Formula; Symmetry; Method; Result
Ag2SSe3SnZn; Cm; PBEsol; "modulus of rigidity (Hill average) 16.56 GPa; E_VRH 45.38 GPa; νH 0.370; polycrystalline longitudinal sound velocity 3.783 km/s; speed of sound (shear waves, polycrystal) 1.717 km/s; Debye temperature (elastic) 197.8 K"
GeSi6Sn; P-42m; PBEsol; "modulus of rigidity (Hill average) 50.66 GPa; E_VRH 125.7 GPa; elastic stiffness c11 132.0 GPa; elastic stiffness c12 55.95 GPa; elastic stiffness c13 55.22 GPa; elastic stiffness c33 131.1 GPa"